SrZrO$_3$ perovskite with 1 Ca on Zr sites and 1 oxygen vacancy per 8 f.u., most stable configuration found, fully relaxed, P1 symmetry, pseudocubic a ≤ b ≤ c / DFT-LDA (remark: not checked against measurements; includes local shifts around the defects) / mean Zr polar displacement along the a axis: 0.033 Å / average polar displacement of Zr along b: 0.008 Å / polar displacement parallel to c averaged over zirconium sites: 0.007 Å
cubic AlAs (F-43m, cubic), (001)[100] shear loading, all other σ$_{ij}$ = 0 / DFT (PBEsol) / true (Cauchy) shear stress when sheared by 21%: 9.82 GPa / true (Cauchy) shear stress when sheared by 24.5%: 10.5 GPa / true (Cauchy) shear stress when sheared by 28%: 10.9 GPa / true (Cauchy) shear stress when sheared by 31.5%: 10.6 GPa
gallium zinc oxide (amorphous, 2 Ga per 1 Zn), O atom (bonded to 2 Ga and 1 Zn at 1.86 to 1.98 Å), melt-quench model no. 7, without defects / r2SCAN with semicore states (remark: such values missed their lab check; a learned potential made the glass) / electric quadrupole coupling constant C_Q of the O-17 nucleus: 6.93 MHz
H-terminated Ge(111) (one H per surface Ge atom), ordered monolayer of the alkene C8H8 (Ge-H* + R-CH=CH2 → Ge-CH2CH2R*, R = phenyl), 4.81 molecules per square nanometre, with 2 in the computational cell / r2SCAN+rVV10 on rev-vdW-DF2 geometries (remark: not checked against measurements) / ΔE$_{rxn}$ per molecule (vs uncoated surface + gas, negative if favourable): -1.55 eV
baddeleyite (ZrO$_2$), Y$_{Zr}$–H$_{i}$, charge -1, spin 1/2, about C1 symmetry, nucleus: O with 4 Zr at 2.15 to 2.26 Å, 3.87 Å from the atom with the most spin / HSE06 hybrid DFT (remark: this charge is never the stable one) / ¹⁷O Fermi contact term: -0.86 MHz / anisotropic ¹⁷O hyperfine coupling constant b (A∥ = a + 2b): -2.82 MHz / oxygen-17 quadrupole coupling constant (QCC): -0.63 MHz / η$_Q$: 0.45 / net spin within the atom's Voronoi cell: 0.030 electrons / p-orbital spin population in the atom's PAW sphere: 0.009 electrons
amorphous In-Ga-Zn-O (In:Ga:Zn = 10:1:1), O atom (bonded to 3 In and 1 Zn; 3.13 Å from the defect) at interstitial H (charge -1; as H on metal; nearest metals In at 1.8 Å, Zn at 2.2 Å, In at 2.8 Å, In at 3.2 Å and In at 3.2 Å) / r2SCAN meta-GGA (remark: not checked against measurements; a learned potential made the glass; usually not the lowest form at this charge; includes a lasting rearrangement of the glass; without the cell's charged background, about 0.2 eV higher per unit of positive charge; with the core hole its sign may differ) / initial-state O 1s core-level shift (CLS) from the mean O binding energy in the defect-free film: 0.29 eV / initial-state ΔBE(O 1s) vs. the same atom without the defect: -0.13 eV
amorphous Ga$_2$O$_3$, O atom (bonded to 3 Ga; 3.87 Å from the defect) at interstitial H (charge +1; as a hydroxyl; nearest metals Ga at 2.4 Å, Ga at 2.7 Å, Ga at 3.1 Å, Ga at 3.3 Å and Ga at 3.3 Å) / HSE06 on r2SCAN geometries (remark: such values missed their lab check; a learned potential made the glass) / electric quadrupole coupling constant C_Q of the O-17 nucleus: 4.66 MHz
cubic BN (F-43m, cubic), Si$_{B}$–Vac$_{N}$, charge +1, spin 1/2, about Cs symmetry, nucleus: N with 3 B at 1.55 to 1.58 Å and 1 Si at 1.81 Å, 2.97 Å from the atom with the most spin, mean of 2 alike / HSE06 hybrid DFT / ¹⁴N isotropic hyperfine coupling constant: 9.89 MHz / ¹⁴N dipolar HFCC A$_{dip}$ (A∥ = A$_{iso}$ + 2A_dip): 1.40 MHz / quadrupolar coupling constant C$_Q$ for nitrogen-14: -0.83 MHz / η$_Q$: 0.34 / net spin within the atom's Voronoi cell: 0.024 electrons / PAW-sphere s spin population of the atom: 0.003 electrons
polar orthorhombic (Pca21) Hf0.75Zr0.25O2 with Ge on 3.12% of the cation sites, stress-free, one quasi-random Hf23Zr8GeO64 cell, uniform polarization reversal with the polar and spacer layers swapping roles / DFT (PBEsol) (remark: the same calculation in r2SCAN+rVV10 missed its lab check; another path to the same state is lower; real films switch at far lower fields) / forward intrinsic coercive field (maximum-slope estimate from the switching path): 13.9 MV/cm / intrinsic coercive field from the maximum slope of the switching path, backward: 14.1 MV/cm
α-Al$_2$O$_3$ (R-3c, rhombohedral), Be$_{Al}$ defect, spin state with total moment 1 μB for defect charge 0 and 0 μB for defect charge -1 / HISS (remark: such barriers missed their lab check, and real ones can be far lower) / Marcus-theory energy barrier to hole capture, initial charge -1: 0.00 eV
SiClF$_3$* → SiF$_3$* + Cl* on F-precovered, Si-terminated tetragonal WSi$_2$(112) (9.6 F/nm²), slab cell with a surface area of 1.24 nm² / rev-vdW-DF2 (remark: not checked against measurements; the surface itself rearranges; the layer rearranges into a higher form than its reference, and a lower one may exist; an adsorbed state may be short-lived; may include a further rebuilding of the surface) / ΔE$_{rxn}$ (species adsorbed separately): 0.35 eV
orthorhombic Mo$_2$C (Pbcn, orthorhombic), Ta solute, Δμ$_i$ ≤ 0 and vacancy E$_f$ ≥ 0 as the only bounds on the rich limits, no limits from other compounds / r2SCAN meta-GGA (remark: this method missed its lab check) / Q (V_Mo mechanism, equilibrium, Mo-rich, from the most stable site): 5.09 eV / equilibrium activation energy for diffusion by the Mo vacancy mechanism, relative to its most stable site (C-rich limit): 4.83 eV